First-principles data

According to r²SCAN+D3(BJ), TeAsI (P3m1) has a direction-averaged hole mass m$_h$ (harmonic mean) of 0.510 mₑ, a shear modulus (VRH average) of 15.77 GPa, an E$_{VRH}$ of 39.15 GPa, an elastic stiffness constant C$_{11}$ of 71.32 GPa and an elastic stiffness constant C$_{12}$ of 18.39 GPa.
According to PET-OMat-S (machine-learned potential), Hf$_2$Cu$_2$AlSiAs$_2$ (P$\bar{4}$m2, tetragonal) has a ΔH$_f$ of -0.46 eV per atom.